1. Y2RhAu in Amm2: DFT-r2SCAN electric field gradient Vzz at Au -18.3 ×10²¹ V/m², Au-site field-gradient asymmetry parameter 0.65, absolute value of the nuclear quadrupole coupling constant of gold 242 MHz, position of the highest-frequency peak in the gold NQR spectrum 129 MHz
2. Ca2IrAuN in P4/mmm: DFT-r2SCAN electric field gradient Vzz at Ir -55.5 ×10²¹ V/m², Ir-site field-gradient asymmetry parameter 0.00
3. MgHgSe2 in Pmn21: r2SCAN+rVV10 electric field gradient Vzz at Hg -1.34 ×10²¹ V/m², Hg-site field-gradient asymmetry parameter 0.99
4. Ba4Pd2Pt in I-42d: DFT-r2SCAN electric field gradient Vzz at Pt -11.3 ×10²¹ V/m², Pt-site field-gradient asymmetry parameter 0.00
5. Sr2CaAuN in P4/mmm: r2SCAN+rVV10 electric field gradient Vzz at Au 7.59 ×10²¹ V/m², Au-site field-gradient asymmetry parameter 0.00, absolute value of the nuclear quadrupole coupling constant of gold 100 MHz, position of the highest-frequency peak in the gold NQR spectrum 50.2 MHz
6. Ir3Te2Se6 in R-3: DFT-r2SCAN electric field gradient Vzz at Ir -5.84 ×10²¹ V/m², Ir-site field-gradient asymmetry parameter 0.78, absolute value of the nuclear quadrupole coupling constant of iridium 115 MHz, position of the highest-frequency peak in the iridium NQR spectrum 63.1 MHz
7. Zr3AuP in Cmcm: DFT-r2SCAN electric field gradient Vzz at Au -25.0 ×10²¹ V/m², Au-site field-gradient asymmetry parameter 0.40, absolute value of the nuclear quadrupole coupling constant of gold 330 MHz, position of the highest-frequency peak in the gold NQR spectrum 169 MHz
8. IrPt2Zn5 in I4/mmm: DFT-r2SCAN electric field gradient Vzz at Ir -10.4 ×10²¹ V/m², Ir-site field-gradient asymmetry parameter 0.00, absolute value of the nuclear quadrupole coupling constant of iridium 205 MHz, position of the highest-frequency peak in the iridium NQR spectrum 102 MHz, electric field gradient Vzz at Pt -7.21 ×10²¹ V/m², Pt-site field-gradient asymmetry parameter 0.00